First-principles data

formula & symmetry & case & method & result \\
\hline
CaMg2Ag & Cmcm & (100) surface, ending in CaMg2Ag over CaMg2Ag & r²SCAN & work function 3.4 eV \\
(1 0 1)-oriented Ga$_2$GeSe surface & I$\bar{4}$2d, tetragonal & a half-occupied layer of Ga termination above Se, from the bulk band edges & HSE06 & electron affinity 4.0 eV \\
PtSnTe4 & P2/m & - & HSE06 & calculated layer band gap 0.40 eV \\
(0001)-oriented Nb$_4$S$_8$V surface & P6$_3$/mmc, hexagonal & V termination above 4 S & r²SCAN & work function 3.1 eV \\